At the RPBE//rev-vdW-DF2 level, the reaction N2H4* → 2 NH2* on Ru(0001) precovered with 1.3 chd per nm² (1.59 nm² cell, chd: 1,3-cyclohexadiene) (remark: the search may have missed a lower arrangement of the layer; any barrier to entering the layer is left out) shows an apparent activation energy relative to the gas-phase reactant of -0.08 eV.

According to rev-vdW-DF2, Cu(C2H5)(ads) → Cu(C2H4)(ads) + H(ads) on Al/Cu-terminated η2-CuAl(001) in the b < c < a axis setting (remark: the barrier may be too low, as DFT didn't follow the whole path) has a dTS(C-H), breaking bond of 1.48 angstrom, a magnitude of the TS imaginary frequency with the slab atoms held fixed of 921 cm^-1, a q_Bader(ads) at the TS of -0.68 e and a ZPE correction to the forward barrier of -0.11 eV.